We ran r2SCAN on Hg$_2$S$_2$O$_7$ [P2] and found that its energy of formation is -1.06 eV per atom.

We ran r2SCAN on Bi$_3$Pd$_2$YSr [P4/nmm] and found that its energy of formation is -0.70 eV per atom.

We ran r2SCAN+rVV10 on IrZrPtS$_5$ [P3m1] and found that its energy of formation is -0.87 eV per atom.

We ran r2SCAN+U on ZrAlMnO$_5$ [Cc] and found that its energy of formation is -3.07 eV per atom.